formula; theory; remark; molar reaction enthalpy ΔrH at T = 298 K [kJ mol⁻¹]
the gas-phase abstraction Ir(EtCp)(CO)2 + Cl → Ir(cyclo[C(CHCH3)CHCHCHCH])(CO)2 + HCl; PBE0-D3(BJ)//ωB97X-D3(BJ); the same calculation in ωB97M-V missed its lab check on transition metals' reaction enthalpies; -69.5